HSE06 run on AsMgNa [P4/nmm, No. 129] finished: net magnetic moment = 0.00 μB/atom
r2SCAN+rVV10 run on KCdAs [P63/mmc] finished: net magnetic moment = 0.00 μB/atom
r2SCAN+U run on CaNiO6Se2 [P21/c, No. 14] (remark: the magnetic order is undecided) finished: net magnetic moment = 0.20 μB/atom
r2SCAN+rVV10 run on AlGe2O6Rb [C2/m, No. 12] finished: net magnetic moment = 0.00 μB/atom
r2SCAN+U run on CaCrMoO4 [Imma, No. 74] (remark: the magnetic order is undecided) finished: net magnetic moment = 0.00 μB/atom
r2SCAN run on Mn2As [Pm] (remark: the magnetic order is undecided) finished: net magnetic moment = 0.00 μB/atom
r2SCAN run on titania (TiO2) [Fd-3m, No. 227] finished: net magnetic moment = 0.00 μB/atom
r2SCAN+rVV10 run on NbPdS2 [Pmna, No. 53] finished: net magnetic moment = 0.00 μB/atom
PBEsol run on Ge2LaMn2 [I4/mmm, No. 139] finished: net magnetic moment = 0.00 μB/atom; vs lab value: saturation moment per atom 0.6 μB (ThCr2Si2 type, powder, 4.2 K, at 20 kOe, Faraday method)
HSEsol run on Cl2CsCu2I [P21/m, No. 11] finished: net magnetic moment = 0.00 μB/atom
r2SCAN run on Mg2PtCd2 [Pn-3m] finished: net magnetic moment = 0.00 μB/atom
r2SCAN run on Au2EuP2 [I4/mmm, No. 139] finished: net magnetic moment = 0.00 μB/atom
PBE run on Pr3SbTe3 [R3c, No. 161] (remark: 4f moments left out) finished: net magnetic moment = 0.00 μB/atom
r2SCAN+rVV10 run on uranyl chloride (UO2Cl2) [Pnma, No. 62] finished: net magnetic moment = 0.00 μB/atom
r2SCAN+rVV10 run on MgS3ScTl [P2/m, No. 10] finished: net magnetic moment = 0.00 μB/atom
r2SCAN run on FeO6RuSr2 [I4/m, No. 87] finished: net magnetic moment = 0.00 μB/atom
r2SCAN run on BFe5Pd3 [Pm, No. 6] finished: net magnetic moment = 0.00 μB/atom
r2SCAN run on Cs2F6GaNa [C2/m, No. 12] finished: net magnetic moment = 0.00 μB/atom
HSE06+D3 run on PbBeF4 [P-3m1] finished: net magnetic moment = 0.00 μB/atom
HSE06 run on CsLuS2 [I-42d, No. 122] finished: net magnetic moment = 0.00 μB/atom
PBE run on AlOs5Zr4 [R-3m, No. 166] finished: net magnetic moment = 0.00 μB/atom
r2SCAN run on CuGa3Rh4 [Im-3m, No. 229] finished: net magnetic moment = 0.00 μB/atom
r2SCAN run on AgKTe [Cmme, No. 67] finished: net magnetic moment = 0.00 μB/atom
r2SCAN run on B3BeZr2 [P6/mmm, No. 191] finished: net magnetic moment = 0.00 μB/atom
r2SCAN run on ErNiAl4 [Cmcm] (remark: 4f moments left out) finished: net magnetic moment = 0.00 μB/atom
r2SCAN run on Co3SiW2 [Cmcm, No. 63] (remark: the magnetic order is undecided) finished: net magnetic moment = 0.00 μB/atom
PBE run on B2NdRu2 [Fddd, No. 70] (remark: 4f moments left out) finished: net magnetic moment = 0.00 μB/atom
PBE run on LaRuSi [P4/nmm, No. 129] finished: net magnetic moment = 0.00 μB/atom
r2SCAN+U run on Sr3Pb2Mn5O15 [P4/mmm] finished: net magnetic moment = 0.00 μB/atom
r2SCAN run on Hf3Ir3Ti2 [P63/mcm, No. 193] (remark: the magnetic order is undecided) finished: net magnetic moment = 0.00 μB/atom
r2SCAN run on As2K3LaO8 [P21, No. 4] finished: net magnetic moment = 0.00 μB/atom
r2SCAN+U run on Cl2NiO2Sr2 [I4/mmm, No. 139] finished: net magnetic moment = 0.00 μB/atom